ordered W0.5Mo0.5(001) surface in #11, 15.4 Å slab by DFT (PBEsol) -> DOS within ~0.2 eV of E_F 0.655 states/eV per atom
RhGe (rhodium germanide), (100) surface slab, thickness t ≈ 9 Å by DFT (PBE) -> DOS within ~0.2 eV of E_F 0.666 states/eV per atom
L21 NbRu2Al by PW91 -> DOS within ~0.2 eV of E_F 0.072 states/eV per atom
Fe3 Ge1(111) surface in #221, 8.3 Å slab by DFT-LDA -> DOS within ~0.2 eV of E_F 0.716 states/eV per atom, spin polarization near the Fermi level -48.09 %, largest local magnetic moment (spin contribution) 2.432 μ_B
Co2 Mn1 Si1, (110) surface slab, ≈8 Å thick, Co → Rh substitution at the outermost Co sites by optB86b-vdW -> DOS within ~0.2 eV of E_F 0.554 states/eV per atom, spin polarization near the Fermi level 10.33 %, largest local magnetic moment (spin contribution) 3.556 μ_B
Hf5C2N3 in I4/mmm, (110) surface, 6.8 Å film by DFT (PBEsol) -> DOS within ~0.2 eV of E_F 0.231 states/eV per atom
PdNi2 in Immm by DFT (PBE) -> DOS within ~0.2 eV of E_F 1.667 states/eV per atom, ⟨v_F⟩ 2.346 10⁵ m/s, spin polarization near the Fermi level -81.94 %, largest local magnetic moment (spin contribution) 0.749 μ_B
F1 Mn1 O1 in #62, 2D sheet, thickness 1 layer by r2SCAN+rVV10 -> DOS within ~0.2 eV of E_F 0.172 states/eV per atom, spin polarization near the Fermi level 100 %, largest local magnetic moment (spin contribution) 3.791 μ_B
ScSe (scandium monoselenide), (110) surface slab, ≈12 Å thick, Se → P substitution at the outermost Se sites by DFT (PBE) -> DOS within ~0.2 eV of E_F 0.607 states/eV per atom
Ir1 Mo1 O5 in #38 by DFT (PBE) -> DOS within ~0.2 eV of E_F 0.278 states/eV per atom, G_Hill 80.53 GPa, modulus of elasticity (Hill average) 212.7 GPa
NbCo6Ge6 in P6/mmm, (10-11) surface, 7.5 Å film by r2SCAN meta-GGA -> DOS within ~0.2 eV of E_F 0.675 states/eV per atom
rock-salt TaC in Fm-3m by revPBE -> DOS within ~0.2 eV of E_F 0.311 states/eV per atom, ⟨v_F⟩ 9.672 10⁵ m/s